First-principles data

- sublimation of crystalline Dy(C₅H₅)₂Cl as intact molecules, chain structure, space group P212121, 4 formula units per primitive cell: r²SCAN-D4//rev-vdW-DF2 (remark: the same calculation in rev-vdW-DF2 missed its lab check on differences between like compounds) ΔE_sub (static, no vibrations) 170.7 kJ mol⁻¹, Δ_subH at 298 K 164.1 kJ mol⁻¹, D4 contribution to ΔE_sub (static) 49.3 kJ mol⁻¹
- monoclinic HfO₂ in P2₁/c, monoclinic, substitutional Bi on the Hf site, charge 0, spin 1/2, about C1 symmetry, nucleus: O with 3 Hf at 2.11 to 2.24 Å and 1 Bi at 2.33 Å, 2.33 Å from the atom with the most spin: HSE06 hybrid DFT (remark: this charge is never the stable one) p-orbital spin population in the atom's PAW sphere 0.053 electrons
- initially clean In₀.₅Ga₀.₅As(110) after adsorption of 2.7 Cl atoms per nm², reaction Cl(g) → Cl(surface), A = 1.46 nm² per surface cell: RPBE//r²SCAN+rVV10 (remark: r2SCAN+rVV10 missed its lab check on metals; a rebuilt layer, which a real surface needn't reach; the alloy is an ordered stand-in) mean reaction energy between zero coverage and this coverage -2.87 eV
- Ta at the coincidence interface of Ir(111) with Ta-terminated WC-type TaN(0001), 1 solute per 1.02 nm², 16:13 surface unit cell match, twist angle 13.9°, TaN strain 2.7% and 2.7%: RPBE (remark: the same calculation in r2SCAN missed its lab check; an idealized interface, with no sites tried inside the TaN; the conductor would break within itself first) Rice-Wang strengthening energy per solute atom (positive = strengthening, negative = embrittling), solute remaining on the Ir surface -0.34 eV
- amorphous oxide of In and Zn in the atomic ratio 1:3, O atom (bonded to 1 In and 3 Zn; 3.27 Å from the defect) at interstitial H (charge -1; as a hydroxyl; nearest metals Zn at 2.4 Å, Zn at 2.7 Å, Zn at 2.7 Å, In at 2.8 Å and In at 2.9 Å): LAK on r²SCAN geometries (remark: such values missed their lab check; a learned potential made the glass; it may ionize in a larger cell; metals trap two of the electrons, and in HSE06 such forms are almost never as stable as charge +1; includes a lasting rearrangement of the glass) nuclear quadrupole coupling constant C_Q of ¹⁷O 2.16 MHz
- wurtzite GaN, substitutional Fe on the Ga site complexed with substitutional Ge on the Ga site, charge 0, spin 2, about C1 symmetry, nucleus: Ga with 4 N at 1.92 to 1.96 Å, 3.15 Å from the atom with the most spin, the higher in isotropic coupling's size of 2 such: r²SCAN on HSE06 geometries (remark: the isotropic part lacks core polarization; in a test radical the isotropic part was over 25% off the all-electron value) A_iso(⁶⁹Ga) 12.3 MHz, ⁶⁹Ga anisotropic hyperfine parameter b (A∥ = a + 2b) 0.84 MHz
- InN:Te (P6₃mc) with [Te] = 4.5×10²⁰ cm⁻³ (1.39% of N sites), neutral dopants in a periodic supercell, undoped r2SCAN lattice parameters, without SOC: TASK on r²SCAN geometries (remark: the same calculation in HSE06 missed its lab check) c-axis optical effective mass of the undoped host at the same electron density in the rigid-band approximation 0.288 m0, free-carrier optical mass for light polarized perpendicular to c (rigid-band host, equal electron concentration) 0.318 m0
- Si(100)-(2×1), with one H on each dimer atom, surface Si atom (bonded to 3 Si, and to Sb of the adsorbate; level with the adsorbate-free surface's top heavy atom) beside the adsorbed product of the step Si-H* + SbCl3 → Si-SbCl2* + HCl, coverage 0.85 per nm²: r²SCAN+rVV10 (remark: the product may have lower forms) shortest Si–Si bond 2.35 angstrom, longest Si–Si bond 2.41 angstrom, bond length between surface Si and adsorbate Sb 2.63 angstrom